Computed values

- Si–N bond-breaking reaction of SiF₃-NHSiH₃ (a cluster representing silicon nitride) with HF and H₃PO₄ in water, associative mechanism, not the lowest pathway located, 3 additional explicit waters, preformed etchant complex at 1 mol/L: r²SCAN-D4/SMD//B3LYP-D4 (remark: this method missed its lab check; rough, as a constrained structure stands in for a saddle; the vibrations don't confirm a saddle; ωB97M-V's Si-N barriers are far below those from measured etch rates) largest free energy barrier at 25 °C measured from the reactants or any preceding minimum 51.1 kJ/mol